Computed values

| Compound | Method | Remark | Broken-symmetry doublet–quartet energy difference, E(BS doublet) − E(quartet) [kJ/mol] |
|---|---|---|---|
| gaseous CoCl2(PMe3) | ωB97M(2)//PBE0-D3(BJ) | a ground state's spin is unsure | -5.7 |
| gaseous VI2 | r2SCAN-D4//PBE0-D3(BJ) | - | 83.1 |